Formula	Space group	System	Theory	Remark	Result
Ni<sub>2</sub>ZrZn	P4/mmm	on the lattice of MgZrNi2	LDA	without LO-TO splitting	highest phonon wavenumber at q = 0 (without LO–TO splitting) 177 cm⁻¹
Be<sub>4</sub>TeO<sub>3</sub>	P-43m	-	SCAN+rVV10	doubtful: the cell and its end members may not have kept one structure	ΔH<sub>mix</sub> relative to BeTe (F-43m) and BeO (F-43m) 803.2 meV/atom
SnAu<sub>2</sub>BaS<sub>4</sub>	I222	-	HSE06	-	calculated energy gap 1.86 eV
Tl<sub>4</sub>O<sub>4</sub>Cl<sub>2</sub>IBr	Fmm2	-	SOGGA11	doubtful: it includes the strain energy of another functional's geometry	ΔH<sub>mix</sub> relative to Tl<sub>2</sub>O<sub>2</sub>ClBr (Pmm2) and Tl<sub>2</sub>O<sub>2</sub>ClI (Pmm2) -6.379 meV/atom